First-principles data

At the LDA on r2SCAN+rVV10 geometries level, a free-standing (101) slab of polar orthorhombic (Pca21) Hf$_{0.5}$Zr$_{0.5}$O$_2$ with 6 cation layers (c-axis polarization, plane-by-plane Hf/Zr alternation, 1×2 surface supercell, 1 extra O²⁻ on the positive surface and as many missing from the negative surface per 74 Å²) (remark: not checked against measurements; the bare film is only metastable) shows a per-pair energy of adding charges to the surfaces of the bare film (negative means energetically favourable) of -1.625 eV. According to PBEsol (partly with r2SCAN force constants) + T-matrix, a Si interstitial in zinc-blende BP (neutral charge state) (remark: not checked against measurements; from a small supercell, whose images affect the defect strongly) has a lowest-lying phonon scattering resonance frequency, phase-shift derived, sharp or broad of 4.8 THz. According to ωB97M-V/C-PCM//B3LYP-D4, the aqueous cleavage of the Hf-O bond of Hf(OH)F2-OHf(OH)3 (a cluster model of HfO2) by H3PO4 (3 further explicit waters, etchant at 1 mol/L, a path on which the metal first binds the new group) (remark: this method missed its lab check; the change with temperature is unreliable; the metal has fewer neighbors than in many solids, so may react far more easily than its film; the metal may hold too few waters; ωB97M-V's barriers on metals are below measured ones; forms with a further bridge, which can be much lower, were left out) has a common logarithm of the transition-state theory (TST) rate per bond per second in 1 molar etchant at 80 °C of -1.6 and a common logarithm of the transition-state theory (TST) rate per bond per second in 1 molar etchant at 160 °C of 0.6. At the LAK on r2SCAN geometries level, the O atom (of those within 4 Å) whose 1s level changes most at interstitial H (charge -1) in a-InGaZnO (In:Ga:Zn = 4:2:3) (remark: such values missed their lab check; a learned potential made the glass; some sites include a lasting rearrangement of the glass; most sites probably have a lower form) shows a mean abs(C_Q) of ¹⁷O over 24 sites of 3.28 MHz, a ¹⁷O NMR quadrupolar coupling magnitude abs(C_Q), lowest of 24 sites of 1.33 MHz, a largest absolute ¹⁷O NQCC (C_Q) of 24 oxygen sites of 5.21 MHz and a ¹⁷O C_Q magnitude std. dev. (1σ, 24 sites) of 1.19 MHz. At the DFT (LDA) level, planar-constrained hexagonal h-AlN with 4.17% of the cations replaced by Zn and 4.17% by Ge (zero pressure, one Al$_{44}$Zn$_2$Ge$_2$N$_{48}$ SQS) (remark: not checked against measurements) shows a cell parameter a of 3.278 Å and a c lattice parameter of 4.145 Å. According to RPBE//rev-vdW-DF2, H2O adsorbed on Al/Co-terminated CoAl(110) precovered with 6.6 AlCl per nm² (0.91 nm² cell) (remark: the same calculation in rev-vdW-DF2 missed its lab check on clean surfaces; an adsorbed state may be short-lived) has an E$_{ads}$ (negative if bound) of 0.13 eV and an adsorption energy relative to that on the clean surface (positive = destabilized) of 0.25 eV. According to rev-vdW-DF2, the band of the Ge-H stretch of GeH bonded to three Si (one mode per cell) at the reacting site after the step H2O(g) → OH* + H* (at neighbouring atoms of two dimers in one row (bare Ge and bare Ge)) on clean (2 × 1) Si(001) surface (2.4 nm² supercell) (remark: the product may have lower forms) has an average bond length for the stretching mode of 1.547 Å. At the DD-PBE0 on HSE06 geometries level, a F–Zn defect pair ($\mathrm{F_{O}}$–$\mathrm{Zn_{Al}}$) in alpha-Al$_2$O$_3$ (charge -1, spin 1/2, about C1 symmetry, nucleus: O with 4 Al at 1.85 to 2.02 Å, 3.1 Å from the atom with the most spin) (remark: this charge is never the stable one) shows a ¹⁷O Fermi contact term of -114 MHz, an axial component of the ¹⁷O hyperfine tensor, (A∥ − A$_{iso}$)/2 of -6.84 MHz, a ¹⁷O C$_Q$ of 2.55 MHz and a site spin magnetisation (Voronoi-cell integration) of 0.074 electrons. According to DFT-r2SCAN, an O atom (bonded to 3 In and 1 Zn; 3.37 Å from the defect) at an O vacancy (charge 0; the missing O was bonded to 1 In and 2 Zn; nearest metals Zn at 1.7 Å, Zn at 1.8 Å, In at 1.8 Å, In at 3.2 Å and Ga at 3.5 Å) in a-InGaZnO (In:Ga:Zn = 3:1:2) (remark: such values missed their lab check; a learned potential made the glass) has an oxygen-17 quadrupolar coupling C_Q of 1.89 MHz and a quadrupole asymmetry parameter η of 0.25. According to DFT-r2SCAN, an O atom (bonded to 4 In; 3.40 Å from the defect) at an O vacancy holding two H (charge 0; as two H on metals; the missing O was bonded to 1 In, 1 Ga and 1 Zn; nearest metals Ga at 1.7 Å, Zn at 2.1 Å, In at 2.2 Å, Zn at 3.4 Å and Ga at 3.5 Å) in a-InGaZnO (In:Ga:Zn = 2:1:2) (remark: such values missed their lab check; a learned potential made the glass) has an oxygen-17 quadrupolar coupling C_Q of -2.53 MHz and a quadrupole asymmetry parameter η of 0.89. At the HISS level, an O vacancy with added H near the interface of amorphous Al2O3 on amorphous InGaZn4O7 (0.4 Å into the amorphous Al2O3 from interface 2) (remark: one site in one model; the defect moves or rebonds away from this site; a lower state of another sort isn't counted; an unsure charge correction; a lower structure may be missing; the passivant doesn't stay bonded at the defect; includes a wider rearrangement of the stack; not checked against measurements) shows an energy of reaction for passivation, atoms referenced to H$_2$ molecules, Fermi energy at midgap of a-InGaZn$_4$O$_7$ (negative = exothermic) of -1.42 eV. At the DFT-HSE06 level, an N vacancy near the interface of SiO2 on Si3N4 (model 2) (in the amorphous Si$_3$N$_4$, 0.0 Å away from interface 1) (remark: one site in one model; its rebonding leaves an atom further out short of a bond; this method missed its lab check) shows an E$_t$ − E$_v$ (+1/0), a-Si$_3$N$_4$ of 1.49 eV. According to harmonic transition-state theory on optB88-vdW//rev-vdW-DF2, AlH(CH$_3$)$_2$* → Al(CH$_3$)$_2$* + H* on the Al-terminated RuAl(100) surface with 1.9 PF$_3$/nm² preadsorbed (1.07 nm² surface supercell) (remark: the same calculation in rev-vdW-DF2 missed its lab check on clean surfaces' barriers; it may split as it lands) has a decadic logarithm of the forward rate coefficient in s⁻¹ at 200 °C of 4.6, a decadic logarithm of the forward rate coefficient in s⁻¹ at 300 °C of 6.2 and a decadic logarithm of the forward rate coefficient in s⁻¹ at 400 °C of 7.3. According to r2SCAN molecular dynamics, one impact of a neutral 50 eV Ar atom on α-cristobalite SiO$_2$(101) surface with 4.9 F atoms per nm² (polar angle 0°, aim 0.1 Å from highest Si, trajectory clearing F at 1.3 Å above the top by 0.72 Å and Si at 0.1 Å below the top by 0.10 Å, T$_{slab}$ = 0 K, depth origin at the host's highest atom, positive downward) (remark: one trajectory, not a mean) has an E$_{kin}$ of the projectile at 26.2 fs of 13.46 eV, an E$_{kin}$ of the projectile at 37.8 fs of 3.46 eV, an E$_{kin}$ of the projectile at 65.9 fs of 4.48 eV, an E$_{kin}$ of the projectile at 94.2 fs of 3.95 eV, an E$_{kin}$ of the projectile at 140.2 fs of 3.90 eV and an E$_{kin}$ of the projectile at 168.9 fs of 3.89 eV. According to DFT-r2SCAN, the Sigma 3 (111)[1-10] symmetric tilt GB in fcc gold (boundary-normal tension at 0 K under lateral constraint, 12-site bicrystal cell (narrowest 2.9 Å across), GB-to-GB distance 14 Å) (remark: not checked against measurements; the boundary gave way in part first, so it may depend much on the loading steps; too small to tell from the scatter between runs) has a Δσ$_{ITS}$ relative to the perfect crystal pulled along the same direction in its primitive cell of -9.7 %. At the BEEF-vdW on rev-vdW-DF2 geometries level, an ordered monolayer of the sulfonic acid C12H26O3S (R-SO3H → RSO3* + H*, R = dodecyl, H* on a surface anion) on adsorbate-free AlN(10-10) (surface density 4.32 molecules per nm², 2 in each cell) (remark: this kind of calculation missed its lab check; such changes were mostly too negative) shows a coating-induced work function change Δφ from the vacuum level shift under flat-band conditions of -0.48 eV. According to HSE06-D3(BJ)//r2SCAN+rVV10, the reaction CCTBA → CO* + C11H10Co2O5* (dissociative adsorption) on bare HfO$_2$(-111) in the monoclinic phase (surface cell area 1.31 nm²) (remark: r2SCAN+rVV10 missed its lab check on barriers; a higher saddle may lie on the way; a lower path may exist; its electronic state is in doubt) has a reverse barrier height E$_b$,rev of 1.09 eV. At the HSE06-D3(BJ)//r2SCAN+rVV10 level, the ligand transfer F* + HBr → Br* + HF, which hands Br to a top In atom (originally bonded to 6 F) on (01-12) surface of InF$_3$ (surface unit cell of 1.17 nm²) (remark: r2SCAN+rVV10 missed its lab check on barriers) shows an intrinsic barrier from the adsorbed state of 0.11 eV, a transition-state energy relative to the separated reactants of -0.23 eV and a reverse barrier from the adsorbed products of 0.95 eV. According to r2SCAN+rVV10, the band of the Ga-O stretch of OH bonded to Ga (the higher in wavenumber of 2 such; one mode per cell) at the reacting site before the step O-H* + WF6 → O-WF5* + HF on amorphous InGaZnO4 with 6.9 OH per nm² (1.2 nm² cell) (remark: not checked against measurements; one small patch, and a learned potential made the glass) has a per-cell infrared absorption intensity for light polarized normal to the surface of 23 km/mol. At the r2SCAN+rVV10 level, acetic acid adsorbed on fluorinated bixbyite In2O3(111), with 10.1 F per nm² (molecularly adsorbed at 0.56 per nm²) (remark: not checked against measurements; one of several forms of this termination) shows an adsorption energy E$_{ads}$ (negative = exothermic) of -1.64 eV. At the HSE06 on r2SCAN geometries level, a Zn atom (bonded to 4 O at 1.94 to 2.10 Å) in a-InGaZnO (In:Ga:Zn = 1:3:2) (sample 6, generated by quenching, no defect introduced) (remark: such values missed their lab check; a learned potential made the glass) shows an electric quadrupole interaction constant C_Q(⁶⁷Zn) of 35.8 MHz. According to HSE06-D3(BJ)//r2SCAN+rVV10, the reaction Hf* + 4 F* + 4 SiH4(g) → Hf vacancy + HfH4(g) + 4 SiH3F(g) at a top Hf atom (originally bonded to 6 F) on amorphous HfF$_4$ model (surface unit cell of 1.39 nm²) (remark: r2SCAN+rVV10 missed its lab check on which materials etch; one site of one small amorphous model) has an overall reaction energy per atom removed of 7.54 eV. At the ωB97X-D3(BJ) level, the gas-phase ligand exchange SiBr4 + SiCl4 → SiBr3Cl + SiBrCl3 shows an entropy of reaction at 298 K and 1 bar of 24.5 J/(mol K) and a ΔZPE of reaction of 0.0 kJ/mol. According to binary-encounter-Bethe (BEB) theory on G0W0 levels//ωB97X-D3(BJ), gaseous SnCl3(NEt2) (name: trichloro(diethylamido)tin) (remark: not checked against measurements) has an electron-impact total ionization cross section (TICS) at 10 eV of 0.113 Å², an electron-impact total ionization cross section (TICS) at 12 eV of 0.473 Å², an electron-impact total ionization cross section (TICS) at 15 eV of 3.47 Å², an electron-impact total ionization cross section (TICS) at 20 eV of 9.92 Å², an electron-impact total ionization cross section (TICS) at 30 eV of 19.0 Å² and an electron-impact total ionization cross section (TICS) at 50 eV of 26.1 Å².